DFT results

compound	symmetry	theory	average plasma frequency [eV]
Pr5OsTl2	Pbam	r2SCAN, from the Fermi surface	2.34
Na2SrN6	Immm	r2SCAN, from the Fermi surface	2.67
MgAu4Zn3	Im-3m	r2SCAN, from the Fermi surface	8.84
Mg2Ag3In	P-3m1	r2SCAN, from the Fermi surface	7.15
Y2ScCS2	P63/mmc	r2SCAN, from the Fermi surface	2.41
Ta4CN3	P-6m2	r2SCAN, from the Fermi surface	3.91
CuTe3	Im-3m	r2SCAN+rVV10, from the Fermi surface	6.94
CsSr2LaNi8P8	P4/nmm	r2SCAN, from the Fermi surface	4.07
ZnGaAl2	P4/mmm	r2SCAN+rVV10, from the Fermi surface	11.87
A15 Mo3Ge	-	r2SCAN, from the Fermi surface	5.77
AlB2	I41/amd	r2SCAN, from the Fermi surface	7.85
NbO2	P21/c	r2SCAN+rVV10, from the Fermi surface	2.53
LiZn2Ge	Fm-3m	r2SCAN, from the Fermi surface	8.07
Ti4GaC3	P63/mmc	r2SCAN, from the Fermi surface	3.13
Ti3In	Pm-3n	r2SCAN, from the Fermi surface	1.98
TbCo3B2	P6/mmm	r2SCAN+rVV10, from the Fermi surface	3.07
IrAl4	C2/m	r2SCAN, from the Fermi surface	3.75
Zr8S13Cl	R3	r2SCAN, from the Fermi surface	1.71
SnTaS3	Pnma	r2SCAN, from the Fermi surface	2.19
AgO2	P-3m1	r2SCAN+rVV10, from the Fermi surface	2.93
Rh4Si3As	Cmc21	r2SCAN, from the Fermi surface	3.13
Sr3Ge2N2	P21/m	r2SCAN+rVV10, from the Fermi surface	2.31
G-phase Ti6Ni16Ge7	-	r2SCAN, from the Fermi surface	1.96
VNiPt2	Pmmn	r2SCAN, from the Fermi surface	3.57
Ba2TiNbO6	Fm-3m	r2SCAN+rVV10, from the Fermi surface	3.48
VNiB3	Cmcm	r2SCAN, from the Fermi surface	3.16
SbO2	R32	r2SCAN+rVV10, from the Fermi surface	1.98
Ta4GeSi7	P3212	r2SCAN, from the Fermi surface	3.12
TaO2	Fm-3m	r2SCAN, from the Fermi surface	1.90
RbHgCdF6	F-43m	r2SCAN, from the Fermi surface	2.70
FeB-type HfSi	-	r2SCAN, from the Fermi surface	2.94
Po3Se4	C2/c	r2SCAN+rVV10, from the Fermi surface	3.82